First-principles data

crystal, symmetry, system, method, remark, result
phosphorus impurity at the (11-21)[1-100] symmetric tilt boundary in hexagonal close-packed ruthenium, -, "most stable site, one solute atom per 0.84 nm²", r2SCAN, -, r_min(P–Ru) measured from the solute 2.41 angstrom; P solute charge from Bader analysis -0.28 e; P solute Voronoi volume 13.1 Å³
ScAl, "Pm-3m, no. 221", 0.2 at.% excess Al, r²SCAN + transition-state theory with r²SCAN vibrations, this method missed its lab check on diffusion in compounds; a lower path may exist, "-d ln D/d(1/kBT) at 300 °C, D being the net-transport (not tracer) diffusivity of Al 1.53 eV; log10 of the mass-transport (non-tracer) diffusion coefficient of Al in cm²/s at 100 °C -27.4; log10 of the mass-transport (non-tracer) diffusion coefficient of Al in cm²/s at 300 °C -20.2; log10 of the mass-transport (non-tracer) diffusion coefficient of Al in cm²/s at 400 °C -18.2; frequency factor D0 for net Al transport (not the tracer value) 2e-07 cm²/s; activation volume ΔV* of the net-transport diffusion coefficient of Al (not the tracer coefficient) 1.11 atomic volumes"
4H-SiC, -, "lanthanum incorporated on the silicon sublattice, 4H polytype, quasi-cubic (k) Si site, charge -1", PBEsol, "from a small supercell, whose images affect the defect strongly", La-C bond length (3 nearest C atoms) 2.28 angstrom; longitudinal force constant ΦL(La–C) for the 3 C atoms nearest to La 10.7 eV/Å²; interatomic distance r(La–C) to the 4th closest C atom 2.32 angstrom; bond-stretching force constant k between La and its 4th closest C atom 9.1 eV/Å²
Al at the Σ9 (114)[1-10] symmetric tilt grain boundary in fcc Cu, -, "substituting on the most open Cu site, one solute atom per 1.08 nm²", r2SCAN, this method missed its lab check, "solute binding energy relative to a substitutional site in bulk Cu, negative if bound -0.09 eV"
(2×1) Si(001) with H termination everywhere else, -, "band of the bend of SiH bonded to Cl and two Si (the higher in wavenumber of 2 such; one mode per cell) at the reacting site before the step Cl* + H* → HCl(g) (with both atoms from the first of two neighbouring top atoms that aren't dimerised (SiH-Cl and SiH-H); each site atom also has an outer H), 2.4 nm² cell", PBEsol, "not checked against measurements; rough, from few k-points", in-plane IR intensity per cell (x + y) 2.6 km/mol
gaseous BH(NMe2), -, name: (dimethylamido)hydridoboron, PBE0-D3(BJ)//ωB97X-D3(BJ), not checked against measurements; the ion is at best metastable, EA_adiab -0.22 eV; E(neutral) − E(anion) at the anion's equilibrium geometry 0.01 eV
AbA-BcB-AbA-stacked 3-layer MoS2, -, "sites lettered from the bottom, anions in capitals, in an applied vertical field D/ε0, positive upward, atoms held fixed, steps are vacuum above minus below, without the applied field's own drop", rev-vdW-DF2, not checked against measurements, electrostatic potential step at D/ε0 = -2 V/nm -3138.1 mV; electrostatic potential step at D/ε0 = -1 V/nm -1568.6 mV; electrostatic potential step at D/ε0 = -0.4 V/nm -627.5 mV; electrostatic potential step at D/ε0 = 0 V/nm 0.0 mV; electrostatic potential step at D/ε0 = 0.4 V/nm 627.5 mV; electrostatic potential step at D/ε0 = 1 V/nm 1568.7 mV
Si3Ge (P-4m2) with In on 12.5% of the Ge sites (1.5×10²¹ cm⁻³), -, "ordered alloy, periodic array of neutral dopants, at the undoped r2SCAN lattice, no spin-orbit coupling", TASK on r²SCAN geometries, not checked against measurements, energy of the conduction valley at 0.33 of the way from Γ to Z relative to the band edge (undoped host) 0.254 eV; change on doping in the energy of the conduction valley at 0.33 of the way from Γ to Z relative to the band edge -0.004 eV
clean platinum (111) surface, -, "reaction Hf(NMe2)4 → C8H23HfN4* + H* (by C-H scission; Hf(NMe2)4 = tetrakis(dimethylamido)hafnium) at a full inhibitor layer of (dimethylamino)trimethylsilane (bound by SiMe3(NMe2) → SiC5H14N* + ½ H2; 1.8 per nm²), less one molecule per cell,, 1.67 nm² cell, gas at 10 Pa", transition-state theory on rev-vdW-DF2//r²SCAN+rVV10, not checked against measurements; assumes that the H is carried off; with estimated vibrations, "log10 of the net rate per site in s⁻¹ at 150 °C, ignoring competing reactions 4.0; log10 of the net rate per site in s⁻¹ at 250 °C, ignoring competing reactions 4.1; log10 of the net rate per site in s⁻¹ at 350 °C, ignoring competing reactions 4.0"
a shorted capacitor of polar (Pca21) Hf0.5Zr0.5O2 (001) between Nb-ended NbN(111) electrodes, -, "8 cation planes thick, ordered alloy, rock-salt NbN strained to fit the film, abrupt single-domain model, polarization counted from cubic fluorite", LDA on r²SCAN+rVV10 geometries, the same calculation in HSE06 missed its lab check; an electrode reconstructed; a band edge may be pinned at the Fermi level, electron Schottky barrier height with polarization pointing away from the interface 0.76 eV; electron barrier height for polarization directed toward the interface 0.29 eV; hole barrier Φh at the interface with negative bound polarization charge 3.21 eV; hole barrier Φh at the interface with positive bound polarization charge 3.69 eV
polar orthorhombic (Pca21) Hf0.5Zr0.5O2 with Be on 6.25% of the cation sites and compensating vacancies on 3.12% of the O sites, -, "stress-free, one quasi-random Hf15Zr15Be2O62 cell", r2SCAN, not checked against measurements, VRH bulk modulus 198 GPa; arithmetic mean of the Voigt and Reuss shear moduli 90 GPa
"H-covered Si(001)-2×1, with its top layer of Ge", -, "reaction H* + H* → H2(g) (recombinative desorption) with one atom from each of two neighbouring top atoms that aren't dimerised (GeH-H and GeH-H), 2.36 nm² cell", r²SCAN+rVV10, -, zero-point correction to the activation barrier -0.09 eV; zero-point energy correction to the reaction energy to the separated products -0.13 eV
dissociation of adsorbed W(C2H5)F4 into adsorbed W(C2H5)F3 and F on W(110), -, -, rev-vdW-DF2, this method puts whole depositions too far uphill, energy of reaction with all species adsorbed separately -0.48 eV
perovskite SrTiO3 with 1 Al for Ti and 1 F for O in 4 formula units, -, "lowest arrangement found, stress-free, space group P4, pseudocubic axes a ≤ b ≤ c, single domain at 0 K and fixed strain", PBEsol, "the same calculation in r2SCAN+rVV10 missed its lab check; a very soft mode makes the permittivity uncertain along one axis; the cell is polar, so this may be a frozen ferroelectric's response; omits the quantum motion that keeps real SrTiO3 non-polar", mean static relative permittivity 123; static dielectric constant along a 150; εb(0) 150; static dielectric constant along c 69.8
freestanding TiO2 thin film with (100) surfaces and 5 cation layers derived from the orthorhombic α-PbO2-type structure (Pbcn), -, "indexed on a 4.5 × 5.5 × 4.9 Å cell, bare", HSE06 on r²SCAN+rVV10 geometries, not checked against measurements; the k-mesh can miss a band edge, ionization energy averaged over both surfaces 8.89 eV; average electron affinity (EA) of the top and bottom surfaces 4.80 eV; theoretical E_gap (counting any surface states) 4.09 eV
adsorbate-free Rh(111), -, "surface Rh atom (bonded to 9 Rh, and to O of the adsorbate; 0.1 Å above the adsorbate-free surface's top heavy atom; one of 6 alike) beside reacted O3 (split into O (on Rh) and O2 (on Rh)), coverage 1.01 per nm²", r²SCAN+rVV10, other products may be lower, min. Rh-Rh bond distance 2.62 angstrom; largest bond length d(Rh–Rh) 2.73 angstrom; surface–adsorbate Rh–O bond length 2.08 angstrom